Calculated properties

MACE-MPA-0 (machine-learned potential) predicts that trigonal TlCdCrCl<sub>6</sub> (P312) has an E<sub>form</sub> of -1.2 eV per atom.
HSEsol gives rhombohedral CaZnAsCl (R-3m) an electron effective mass m* of 0.17 m_e.
DFT-PBEsol predicts that a (010)-oriented surface of monoclinic HfNbNiSi<sub>2</sub> (C2/m) (film 7.6 angstroms in thickness) has an electron work function of 4.4 eV.
hybrid DFT (HSE06) gives a (11-20)-oriented surface of trigonal ordered Rb<sub>0.5</sub>K<sub>2.5</sub>P (P3m1) (film 11.3 angstroms in thickness) a mean nearest-neighbour (NN) spacing of 3.264 Å, a distance between the top and bottom atomic planes of the slab of 10.45 Å and a shortest interatomic distance d<sub>min</sub> of 3.114 Å.